First-principles data

At the r²SCAN level, a neutral hafnium antisite on the titanium site (HfTi) (site 2 of 2) in HfZrTi2O8 (No. 25) (24-atom host supercell, chemical potentials taken from the elemental phases) shows a formation energy E_f of -1.25 eV.
According to LDA, a neutral silicon antisite on the germanium site (SiGe) in Mg2GeSiN4 (No. 7) (32-atom host supercell, chemical potentials taken from the elemental phases) has a formation energy E_f of -2.46 eV.